Calculated properties

r²SCAN + T-matrix and Boltzmann transport predicts that substitutional zinc in diamond (C) (neutral defect with 2 unpaired electrons, concentration 1 × 10²⁰ cm⁻³, T = 300 K, RTA) (remark: this method missed its lab check; leaves out scattering by the defect's spin or reorientation; rough, as its spin state depends on the k-points) has a phonon frequency f_50 at 50% of the accumulated κ$_{ph}$ of 16 THz and a cutoff phonon mean free path for 50% accumulation of κ$_{lat}$ of 70 nm.

r2SCAN gives an O atom (bonded to 2 In and 2 Ga; 3.76 Å from the defect) at interstitial H (charge +1; as a hydroxyl; nearest metals In at 2.5 Å, Zn at 2.5 Å, Zn at 2.8 Å, In at 2.9 Å and In at 3.0 Å) in amorphous mixed oxide of indium, gallium and zinc in the atomic proportions 3:2:1 (remark: not checked against measurements; a learned potential made the glass; without the cell's charged background, about 0.2 eV higher per unit of positive charge; with the core hole its sign may differ) an initial-state O 1s core-level shift (CLS) from the mean O binding energy in the defect-free film of 0.83 eV and an O 1s binding energy shift in the initial-state approximation, relative to the same atom without the defect of 0.17 eV.

PBEsol ΔSCF on HSE06 geometries gives a Si atom (bonded to 1 Cl at 2.08 Å, 2 Ge at 2.34 Å and 1 Si at 2.46 Å; bonded to the added Cl; 0.8 Å into the Si0.75Ge0.25 from the Si0.75Ge0.25/SiO2 interface at the channel's lower face) at a Si dangling bond (backed by two Ge and one Si) with added Cl (charge 0; 0.1 Å into the Si0.75Ge0.25 from the Si0.75Ge0.25/SiO2 interface at the channel's lower face) in a stack of HfO$_{2}$/SiO$_{2}$ on Si$_{0.75}$Ge$_{0.25}$(001) pseudomorphically strained to Si (remark: atoms' shifts narrowly missed their lab check; one small model of the interface; the alloy is an ordered stand-in; the frozen core made Si's shifts 12% too large in test molecules) a Si 2p CLS vs. the mean BE in the defect-free Si$_{0.75}$Ge$_{0.25}$ interior of 0.69 eV, a Si 2p ΔBE (initial-state part, ref. mean BE inside Si$_{0.75}$Ge$_{0.25}$ without the defect) of 0.52 eV and a Si 2p CLS, final-state term (zero at the mean line inside defect-free Si$_{0.75}$Ge$_{0.25}$) of 0.17 eV.

r²SCAN+rVV10 predicts that a (0001)-cut slab of B4 (wurtzite, P63mc) GaN with 7 cationic layers and vacuum on both sides (2×2 cell, 3 OH⁻ on the positive face and 3 H⁺ on the negative face, 1 Y substituting Ga per 35 Å² cell, dopants in the outermost cation layer of the positive face) (remark: not checked against measurements; sensitive to the arrangement of H; the k-mesh can miss a band edge) has an IP of the P+ surface of 5.15 eV, an IP on the negative side of the polarization of 4.20 eV, an electron affinity of the positive polar surface of 2.81 eV, an EA (negative polar face) of 1.87 eV and a calculated VBM–CBM gap (counting any surface states) of 2.33 eV.

r²SCAN with half a core hole predicts that an O atom (neighbours Ga at 1.88 Å (which has 5 O), Ga at 1.91 Å (5 O), Ga at 1.95 Å (5 O)) in amorphous In-Ga-O with In:Ga = 1:5 (pristine structure from quench run 8, 1 eV line broadening, absolute energy scale set by the measured peak of ZnO) (remark: not checked against measurements; a learned potential made the glass) has a X-ray absorption cross-section σ at O K-edge peak 1 of 3 of 1.04 Mb, a σ$_{peak}$ (O K-edge, 2nd of 3 peaks) of 0.92 Mb and a peak absorption cross section σ$_{peak}$ at the oxygen K edge (3rd peak out of 3) of 1.16 Mb.

HSE06 gives Y on Al's site next to interstitial H in α-Al2O3 (R-3c) (charge 0, spin 1/2, about C1 symmetry, nucleus: O with 3 Al at 1.87 to 1.94 Å, 1 H at 2.03 Å and 1 Y at 2.29 Å, 2.03 Å from the atom with the most spin) (remark: this charge is never the stable one) a p-projected spin magnetization within the atom's PAW sphere of 0.054 electrons.

r²SCAN with HSE06 band edges gives a manganese atom occupying a lithium lattice site in ferroelectric NbLiO$_{3}$ (remark: such peaks were too low in GaN; this method missed its lab check on levels) a peak photon energy emitted if hole capture by the +2 charge state is radiative of 1.47 eV.

B3LYP-D4/C-PCM gives the first transition state in the aqueous cleavage of the Si-N bond of SiF2-NH in the ring SiF2NH(SiH2NH) (a cluster model of silicon nitride) by F⁻ (3 further explicit waters, etchant at 1 mol/L, associative path; at this point: Si-F forms) a r(Si–N_leaving) of 1.705 Å, an imaginary frequency magnitude of 39 cm-1, an internuclear distance of the nascent Si–F bond of 3.011 Å and an angle of the bond being formed to the leaving-group bond of 164 degrees.